Simulation summary

Fe3Al2Si4 [Cmcm], at 600 K / DFT-r2SCAN / frequency below which phonons contribute 50% of κL 106 1/cm / frequency below which phonons contribute 90% of κL 290 1/cm
monoclinic NbSe₃ [P2₁/m, no. 11] / r2SCAN+rVV10 / minimum Se–Se interatomic distance 2.38 Å / shortest Nb–Se distance 2.63 Å
monoclinic Ni(NO₃)₂·2H₂O [P2₁/c, no. 14] / r2SCAN+U+rVV10 / highest phonon frequency ω_max 3692 1/cm / highest LO phonon frequency at Γ 3692 1/cm / mean phonon frequency 849 1/cm / first-moment Debye temperature 1629 K / maximum phonon gap 1902 1/cm / energy of zero-point lattice vibrations 157.9 meV atom⁻¹
tetragonal Ba2YCu3O6 [P4/mmm], at 600 K / DFT-r2SCAN / median free path ℓ of the phonons that carry heat 3.6 nm / median group velocity vg of the heat carriers 2.3 km s⁻¹ / τ_median of heat-conducting phonons 2.1 ps
hexagonal Hf₂N₂Se [P6₃/mmc, no. 194], positive charge carriers (holes) / r2SCAN with spin–orbit coupling (remark: The undoped crystal's own electrons and holes change the coefficient by 10 μV/K or more up to 10¹⁸ per cm³ at 900 K, and the second set's often at heavier doping and lower temperature too. Those values hang on the gap, and on giving electrons and holes the same relaxation time. r2SCAN usually makes a gap too narrow. HSE06 gives these bands a gap of 1.42 eV) / S (900 K, doping 1e+18 cm⁻³) 508 μV/K / S (900 K, doping 1e+19 cm⁻³) 417 μV/K / S (900 K, doping 1e+20 cm⁻³) 234 μV/K / S (900 K, doping 1e+21 cm⁻³) 98 μV/K
α-Li₂O / DFT-r2SCAN / ⟨ħω_LO⟩ 91 meV
TiGe [Cmcm] / DFT-r2SCAN / λe-ph 0.31 / partial λ of the lowest three phonon branches relative to λ_tot 37 % / superconducting transition temperature 0.00 K / superconducting Tc from anisotropic theory 0.00 K / Sommerfeld constant γ including the electron-phonon factor (1 + λ) 2.9 mJ/(K² mol of formula units) / DOS at EF summed over both spin channels 0.46 per eV per atom
orthorhombic Hg₂CdSeS₂ [Cmc2₁, no. 36] / r2SCAN+rVV10 / ΔEf -0.4 eV/atom
monoclinic Tb₂OS₂ [P2₁/c, no. 14] / DFT-r2SCAN / highest phonon frequency ω_max 523 1/cm / mean phonon frequency 226 1/cm / first-moment Debye temperature 433 K / maximum phonon gap 68 1/cm / energy of zero-point lattice vibrations 42.0 meV atom⁻¹ / heat capacity per unit mass at constant volume and 298 K 0.278 kJ/(kg K)
Ag2CdGeTe4 [I-4] / r2SCAN with spin–orbit coupling (remark: The undoped crystal's own electrons and holes change the coefficient by 10 μV/K or more up to 10¹⁸ per cm³ at 300 K, up to 10¹⁹ at 600 K and up to 10²⁰ at 900 K, and the second set's often at heavier doping and lower temperature too. Those values, of which some even have their sign reversed, hang on the gap, and on giving electrons and holes the same relaxation time. r2SCAN usually makes a gap too narrow. HSE06 gives these bands a gap of 0.61 eV) / 300 K intrinsic carrier concentration 4e+16 cm^-3 / 600 K intrinsic carrier concentration 1.5e+18 cm^-3 / 900 K intrinsic carrier concentration 9e+18 cm^-3
Mg2Cd2TeSe3 [C2] / r2SCAN+rVV10 / calculated minimum direct band gap with spin-orbit coupling 1.82 eV
monoclinic Mg(VO)₂(PO₄)₂ [C2/m, no. 12] / r2SCAN+U / heat capacity per unit mass at constant volume and 298 K 0.695 kJ/(kg K)
orthorhombic NbCoP [Pnma, no. 62] / DFT-r2SCAN / percent expansion of the a axis for 1% volume expansion 0.33 / Δb/b (%) per 1% ΔV/V 0.31 / percent c-axis strain at 1% volumetric strain 0.35
tetragonal PbSnTe₂ [P4/mmm, no. 123], electron carriers / r2SCAN with spin–orbit coupling (remark: The undoped crystal's own electrons and holes change the coefficient by 10 μV/K or more up to 10¹⁹ per cm³ at 300 K, up to 10¹⁹ at 600 K and up to 10²⁰ at 900 K, and the second set's often at heavier doping and lower temperature too. Those values, of which some even have their sign reversed, hang on the gap, and on giving electrons and holes the same relaxation time. r2SCAN usually makes a gap too narrow. HSE06 gives these bands a gap of 0.04 eV) / max. power factor/τ (T = 300 K) 13 ×10¹⁰ W/(m K² s) / max. power factor/τ (T = 600 K) 54 ×10¹⁰ W/(m K² s) / max. power factor/τ (T = 900 K) 110 ×10¹⁰ W/(m K² s)
post-perovskite MgSiO₃ / DFT-r2SCAN / phonon contribution to the Helmholtz free energy (T = 50 K) 91 meV atom⁻¹ / phonon contribution to the Helmholtz free energy (T = 100 K) 91 meV atom⁻¹ / phonon contribution to the Helmholtz free energy (T = 200 K) 87 meV atom⁻¹ / phonon contribution to the Helmholtz free energy (T = 298 K) 78 meV atom⁻¹ / phonon contribution to the Helmholtz free energy (T = 600 K) 20 meV atom⁻¹ / phonon contribution to the Helmholtz free energy (T = 1000 K) -109 meV atom⁻¹
MnSO4·H2O [C2/c] / r2SCAN+U (remark: without LO-TO splitting) / highest phonon wavenumber at q = 0 (without LO–TO splitting) 3355 1/cm
orthorhombic Ti₄GaC₂ [Cmcm, no. 63] / DFT-r2SCAN / slope of ω(P) for the highest-energy phonon 3.9 cm-1/GPa / mode gamma of the highest-energy phonon 1.10 / minimum mode Grüneisen parameter γ_min (ω ≥ 50 cm-1) 0.9 / B 178 GPa
SrPdWO6 [P312], at 300 K / DFT-r2SCAN / 50% quantile of the κL-weighted phonon frequency distribution for a 100 nm grain size 67 1/cm / 90% quantile of the κL-weighted phonon frequency distribution for a 100 nm grain size 226 1/cm
orthorhombic Mg₃MoN₃ [Cmcm, no. 63] / DFT-r2SCAN / slope of ω(P) for the highest-energy phonon -4.6 cm-1/GPa / mode gamma of the highest-energy phonon -0.26 / B 47 GPa
monoclinic CoMn₂Ti₂S₈ [C2/m, no. 12], for T = 600 K / DFT-r2SCAN / median group speed of heat-carrying modes in the direction of poorest heat conduction 2.1 km s⁻¹ / median lifetime of heat-carrying phonons along the direction of lowest thermal conductivity 3.2 ps
orthorhombic TaW [Imma, no. 74] / DFT-r2SCAN / mean on-site interatomic force constant (IFC) for Ta 252 N/m / mean on-site interatomic force constant (IFC) for W 272 N/m
tetragonal Sr₃GeO₅ [P4/ncc, no. 130] / DFT-r2SCAN / heat capacity per unit mass at constant volume and 298 K 0.444 kJ/(kg K)
Dy2Ru2O7 [Fd-3m] / DFT-r2SCAN / mean phonon frequency 349 1/cm / first-moment Debye temperature 670 K / maximum phonon gap 13 1/cm / energy of zero-point lattice vibrations 64.9 meV atom⁻¹ / heat capacity per unit mass at constant volume and 298 K 0.331 kJ/(kg K)
monoclinic KPb₂Cl₅ [P2₁/c, no. 14] / r2SCAN+rVV10 / mean on-site interatomic force constant (IFC) for K 26 N/m / mean on-site interatomic force constant (IFC) for Pb 62 N/m / mean on-site interatomic force constant (IFC) for Cl 45 N/m
beta-Cd₃TeO₆, electron carriers / r2SCAN with spin–orbit coupling / S (300 K, doping 1e+18 cm⁻³) -314 μV/K / S (300 K, doping 1e+19 cm⁻³) -136 μV/K / S (300 K, doping 1e+20 cm⁻³) -36 μV/K
rhombohedral ZnSe [R3m, no. 160] / DFT-r2SCAN / heat capacity per unit mass at constant volume and 298 K 0.328 kJ/(kg K)
orthorhombic K₂ZrO₃ [Pnma, no. 62] / DFT-r2SCAN / energy above the convex hull 0.0 meV atom⁻¹ / cohesion energy 5.34 eV/atom / volumetric mass density 3.38 g/cm³ [experiment: density = 3.3 g/cm³ (single crystal, X-ray density, X-ray diffraction)]
Sn(SCN)2 [P-1] / r2SCAN+rVV10 / highest phonon frequency ω_max 2182 1/cm / highest LO phonon frequency at Γ 2182 1/cm / mean phonon frequency 449 1/cm / first-moment Debye temperature 861 K / maximum phonon gap 1224 1/cm / energy of zero-point lattice vibrations 83.5 meV atom⁻¹
orthorhombic GdY₇O₁₂ [I2₁2₁2₁, no. 24] / DFT-r2SCAN / phonon contribution to the Helmholtz free energy (T = 50 K) 59 meV atom⁻¹ / phonon contribution to the Helmholtz free energy (T = 100 K) 57 meV atom⁻¹ / phonon contribution to the Helmholtz free energy (T = 200 K) 48 meV atom⁻¹ / phonon contribution to the Helmholtz free energy (T = 298 K) 32 meV atom⁻¹ / phonon contribution to the Helmholtz free energy (T = 600 K) -58 meV atom⁻¹ / phonon contribution to the Helmholtz free energy (T = 1000 K) -234 meV atom⁻¹
monoclinic CsY(SeO₃)Cl₂ [P2₁/c, no. 14] / r2SCAN+rVV10 and r2SCAN / frequency of the strongest IR mode 668 1/cm / IR intensity of the most intense mode 981 km/mol / IR intensity summed over all modes 3418 km/mol / frequency of the highest polar LO mode 869 1/cm
InGa2Sb3 [Cc], holes / r2SCAN with spin–orbit coupling (remark: The undoped crystal's own electrons and holes change the coefficient by 10 μV/K or more up to 10¹⁸ per cm³ at 300 K, up to 10¹⁹ at 600 K and up to 10¹⁹ at 900 K, and the second set's often at heavier doping and lower temperature too. Those values, of which some even have their sign reversed, hang on the gap, and on giving electrons and holes the same relaxation time. r2SCAN usually makes a gap too narrow. HSE06 gives these bands a gap of 0.40 eV) / peak relaxation-time-normalized power factor at 600 K with S at least 100 μV K⁻¹ in absolute value 12 ×10¹⁰ W/(m K² s) / peak relaxation-time-normalized power factor at 900 K with S at least 100 μV K⁻¹ in absolute value 25 ×10¹⁰ W/(m K² s)
rhombohedral Zn₃InAlO₆ [R3m, no. 160] / DFT-r2SCAN / conduction-band Fröhlich electron–phonon coupling constant 1.17 / electron polaron stabilization energy 82 meV / electron-polaron mass m_pol 0.34 m_e / hole Fröhlich coupling constant 3.73 / binding energy of the hole polaron 275 meV / polaron mass for holes 13 m_e